Calculated properties

At the DFT-PBE level, Sc3InAl2N6 (P4mm) (remark: without LO-TO splitting) shows an ω_max(Γ) of 786 1/cm.